DFT results

Formula	Functional	Remark	Result
amorphous C65B30N5 at 2.849 g/cm³	r²SCAN+rVV10	a learned potential made the glass	Young modulus 493 GPa; ⟨CN⟩ 3.77; mean bond length ⟨d⟩ 1.559 Å; ΔEf 0.374 eV/atom; P 9.4 GPa
amorphous B0.505C0.084N0.411:H (5 at.% H, mass density 3.013 g cm⁻³)	r²SCAN+rVV10	a learned potential made the glass	Young modulus 525 GPa; ⟨CN⟩ 3.81; mean bond length ⟨d⟩ 1.559 Å; ΔEf -0.633 eV/atom; P 12 GPa
amorphous B0.431C0.138N0.431:H (42 at.% H, mass density 2.007 g cm⁻³)	r²SCAN+rVV10	a learned potential made the glass	Young modulus 136 GPa; ⟨CN⟩ 3.46; mean bond length ⟨d⟩ 1.489 Å; ΔEf -0.476 eV/atom; P 10 GPa
amorphous Si0.34C0.3N0.36:H (50 at.% H, mass density 2.217 g cm⁻³)	r²SCAN+rVV10	a learned potential made the glass	Young modulus 131 GPa; ⟨CN⟩ 3.70; mean bond length ⟨d⟩ 1.753 Å; ΔEf -0.394 eV/atom; P 9.6 GPa
amorphous silicon-carbon-oxygen-hydrogen (43 at.% Si, 40 at.% C, 9 at.% O and 8 at.% H, mass density 2.493 g cm⁻³)	r²SCAN+rVV10	a learned potential made the glass	Young modulus 196 GPa; mean bond length ⟨d⟩ 1.890 Å; ΔEf -0.233 eV/atom; P -8.0 GPa